Crystal & Case & Theory & Remark & Log10 of the rate constant of the reaction from the adsorbed state in s⁻¹ (250 °C) \\
\hline
amorphous SiO$_{2}$ with 4.1 OH/nm² & reaction Ru(acac)2(CO)2 → Ru(acac)2(CO)* + CO (Ru(acac)2(CO)2 = bis(acetylacetonato)dicarbonylruthenium) at a full inhibitor layer of bis(dimethylamino)dimethylsilane (bound by SiMe2(NMe2)2 + H* → SiC4H12N* + C2H7N; 2.1 per nm²), less one molecule per cell,, lateral cell area 1.45 nm², under 10 Pa of gas & transition-state theory on HSE06-D3(BJ)//r2SCAN+rVV10 & not checked against measurements; an unconfirmed saddle; one patch of a glass that a learned potential made; the reference layer relaxed to a lower form; the slab has a lower form; with estimated vibrations & -10.7 \\
amorphous Al$_{2}$O$_{3}$ with 7.2 OH/nm² & reaction APTES → C9H22NO3Si* + H* (by N-H scission; APTES = (3-aminopropyl)triethoxysilane), lateral cell area 1.11 nm², under 10 Pa of gas & transition-state theory on ωB97M-V//r2SCAN+rVV10 & r2SCAN+rVV10 missed its lab check on sticking probabilities; crowded by its periodic images; one patch of a glass that a learned potential made; the slab has a lower form; with estimated vibrations & -2.9 \\
amorphous HfO$_{2}$ with 6.7 OH/nm² & reaction HfCl4 → HfCl3* + Cl* at a full inhibitor layer of methanesulfonic acid (bound by MeSO3H + OH* → CH3SO3* + H2O; 4.2 per nm²), less one molecule per cell,, lateral cell area 1.19 nm², under 10 Pa of gas & transition-state theory on HSE06-D3(BJ)//r2SCAN+rVV10 & not checked against measurements; one patch of a glass that a learned potential made; the reference layer relaxed to a lower form; with estimated vibrations & 2.9 \\
amorphous Ta$_{2}$O$_{5}$ with 4.7 OH/nm² & reaction Hf(NMe2)4 → HfC8H24N4(H2)* (in which the surface's O-H bond parts, with what it took from the surface in brackets; Hf(NMe2)4 = tetrakis(dimethylamido)hafnium) at a full inhibitor layer of trimethoxy(propyl)silane (bound by Si(nPr)(OMe)3 + H* → SiC5H13O2* + CH4O; 1.6 per nm²), lateral cell area 1.27 nm², under 10 Pa of gas & transition-state theory on optB88-vdW//r2SCAN+rVV10 & not checked against measurements; from a constrained structure, not a true saddle; one patch of a glass that a learned potential made; the slab has a lower form; the top may be a constrained point on the way into the layer; with estimated vibrations & -2.7 \\
clean (0001) facet of Ru & reaction [S]* + Ru(EtCp)2 → EtCp* + [S]Ru(EtCp) (Ru(EtCp)2 = bis(ethylcyclopentadienyl)ruthenium) at a full inhibitor layer of benzenethiol (bound by PhSH → C6H5* + S* + ½ H2; 1.9 per nm²), lateral cell area 1.57 nm², under 10 Pa of gas & transition-state theory on optB88-vdW//r2SCAN+rVV10 & not checked against measurements; from a constrained structure, not a true saddle; with estimated vibrations & -8.3 \\
amorphous Si3N4 with 4.3 NH2 and 4.3 NH per nm² & reaction [C4H7O2]* + HfCp(NMe2)3 → NMe2* + [C4H7O2]Hf(C5H5)(NMe2)2 (HfCp(NMe2)3 = (cyclopentadienyl)tris(dimethylamido)hafnium) at a full inhibitor layer of butanoic acid (bound by nPrCOOH + NH2* → C4H7O2* + NH3; 4.3 per nm²), 1.16 nm² cell, gas at 10 Pa & transition-state theory on rev-vdW-DF2//r2SCAN+rVV10 & not checked against measurements; from a constrained structure, not a true saddle; its edge-sharing tetrahedra may be unusually reactive; one patch of a glass that a learned potential made; the slab has a lower form; with estimated vibrations & -55.0 \\
clean (110) facet of Mo & reaction Ru(tmm)(CO)3 → Ru(tmm)(CO)2* + CO* (Ru(tmm)(CO)3 = tricarbonyl(trimethylenemethane)ruthenium) at a full inhibitor layer of acetic acid (bound by AcOH → C2H3O* + O* + ½ H2; 3.9 per nm²), lateral cell area 1.54 nm², under 10 Pa of gas & transition-state theory on optB88-vdW//r2SCAN+rVV10 & not checked against measurements; from a constrained structure, not a true saddle; with estimated vibrations & 1.7 \\
OH-terminated wurtzite ZnO(0001) with a bridging hydroxyl density of 5.6 nm⁻² & reaction aniline → NHPh* + H* (by N-H scission), lateral cell area 1.08 nm², under 10 Pa of gas & transition-state theory on ωB97M-V//r2SCAN+rVV10 & r2SCAN+rVV10 missed its lab check on sticking probabilities; includes a rearrangement of the surface; the polar slab has an unscreened field & 9.1 \\